{"compound": "Ir(111), with a quarter layer of O in fcc hollows (2×2)", "system": "surface Ir atom (bonded to 9 Ir, and to O of the adsorbate; 1.2 Å below the adsorbate-free surface's top heavy atom) beside intact adsorbed MeOH, coverage 0.98 per nm²", "method": "r2SCAN+rVV10", "d_min(Ir–Ir) [Å]": 2.70, "largest bond length d(Ir–Ir) [Å]": 2.73, "d(Ir–O_ads) [Å]": 2.20}